DFT results

copper scandium oxide in #123 by PBEsol => formation energy per atom -1.88 eV/atom
FeSnF4 in Cmmm by revPBE => formation energy per atom -2.07 eV/atom